{"compound": "CsCl-type CuTi", "measured": "CuTi (amorphous): Poisson's ratio = 0.36 (293 K)", "method": "r²SCAN", "elastic constant C12 [GPa]": 121.8, "elastic constant C44 [GPa]": 73.87, "largest spin moment on one atom [μB]": 0.663, "Poisson's ratio (Hill average)": 0.345, "longitudinal speed of sound in a polycrystal [km/s]": 5.613, "transverse speed of sound in a polycrystal [km/s]": 2.729}
{"compound": "tetragonal Sr₂IrPt₃In₄", "space_group": "P4̄m2", "method": "PET-OMAD-S (machine-learned potential)", "remark": "without LO-TO splitting", "highest zone-center phonon frequency [cm⁻¹]": 197}
{"compound": "cubic MnAl", "space_group": "Pm3̄m", "method": "DFT-LDA", "net magnetic moment [μB per atom]": 0.88}
{"compound": "rhombohedral Ca₂Ni₆SnC", "space_group": "R3̄m", "system": "(0001) in-plane biaxial strain of -2.4%", "method": "r²SCAN", "lattice constant a [Å]": 5.217, "lattice constant c [Å]": 18.62, "density [g/cm³]": 6.392, "mean distance to the nearest neighbour [Å]": 2.125, "shortest distance from C to its first shell of neighbours [Å]": 1.865, "longest distance from C to its first shell of neighbours [Å]": 1.865}